First-principles data

rev-vdW-DF2 gives Ru(cyclo[CCHCHCHCH]) adsorbed on Ru(10-15) a net Bader charge on the adsorbate of -0.42 e, a work function change on adsorption (one adsorbate per 1.35 nm²) of -0.38 eV and a highest harmonic wavenumber of the adsorbate of 3088 cm-1.
RPBE//rev-vdW-DF2 predicts that the reaction Al(CH3CH(CH2)CH3)3* + CuCl* → Al(CH3CH(CH2)CH3)3Cl* + Cu* on Al-terminated θ-CuAl2(001) (remark: only an estimate, as no saddle converged; further bonds break past the saddle) has an activation barrier from the separately adsorbed reactants of 1.46 eV.
r²SCAN+rVV10 predicts that the reaction O-H* + Ru(tmm)(CO)3 → O-Ru(CO)3(tmm·H)* (Ru(tmm)(CO)3 = tricarbonyl(trimethylenemethane)ruthenium) on dehydrated a-SiO$_{2}$ (1.4 free OH nm⁻², strained and exposed Si) (1.45 nm² cell) (remark: this method missed its lab check on barriers; a lower path may exist; one patch of a glass that a learned potential made; the saddle covers only part of the step; the saddle may be that of another motion; the slab has a lower form) has an activation barrier (from the adsorbed state) of 0.92 eV and a transition-state energy (relative to the separated reactants) of 0.21 eV.
r²SCAN gives HfO$_{2}$ (Pca2₁) doped with Ce at 37.5% of the cation sublattice (stress-free, one quasi-random Hf20Ce12O64 cell, single domain, axis 1 the long one and 3 along the polarization as counted from fluorite) (remark: not checked against measurements; the polar phase is strongly distorted) a piezoelectric constant e31 of 0.26 C/m², a piezoelectric constant e32 of 0.06 C/m², a piezoelectric constant e15 of -0.09 C/m² and a piezoelectric constant e24 of 0.64 C/m².